With r2SCAN+rVV10, we obtain for a free-standing (111) slab of monoclinic (P21/c) ZrO2 with 5 cation layers (4 O adsorbed as peroxide per 49 Å² cell on each surface) (remark: not checked against measurements) a surface energy γ (mean of both faces, relative to the crystal and free O2 at 0 K) of 2.09 J/m^2, an E_form from bulk monoclinic P21/c and free molecular O2 at 0 K of 645.8 meV per cation, a chemisorption energy per O from O2 as a peroxo species on the bare film (negative when favoured) of 0.409 eV, an abs. face-to-face vacuum-level offset of 0.00 eV and an ionisation potential shift relative to the clean slab (measured from the bulk valence band maximum, averaged over the two faces) of 1.20 eV.
With GGA-PBEsol, we obtain for the (3 -1 1) face of NTi (Fm-3m, cubic) (unreconstructed, vicinal to (100), most stable step-edge termination (PBEsol, mid-range chemical potentials), lowest-coordinated atom 3-fold N, excess of 0.5 N atoms per period relative to bulk plus terraces) (remark: not checked against measurements) a surface energy γ (chemical potentials midway between the pure elements' limits) of 2.65 J/m^2.
With one-shot HSE06 on r2SCAN+rVV10 orbitals and geometries, we obtain for a freestanding (001)-oriented nonpolar Pbcn HfO2 thin film with a thickness of 6 cation layers (indices based on a 4.9 × 5.7 × 5.2 Å unit cell, bare surfaces) (remark: not checked against measurements) a surface energy γ (mean of both faces) of 1.65 J/m^2, a total energy relative to the bulk m-phase (P21/c) of 545.7 meV per cation and a relative energy of the parent bulk polymorph, referenced to bulk monoclinic P21/c of 65.4 meV per cation.
With r2SCAN on r2SCAN+rVV10 geometries, we obtain for a free-standing (101) slab of tetragonal (P42/nmc) Hf0.5Zr0.5O2 with 5 cation layers (Miller indices referred to a 3.6 × 3.6 × 5.2 Å cell, alternating Hf and Zr planes, 1 H2O adsorbed per 45 Å² cell on each surface) (remark: the same calculation in r2SCAN+rVV10 missed its lab check) a surface energy γ (mean of both faces, relative to the crystal and free H2O at 0 K) of 0.67 J/m^2 and an adsorption energy per H2O relative to the bare film (negative if favorable) of -1.708 eV.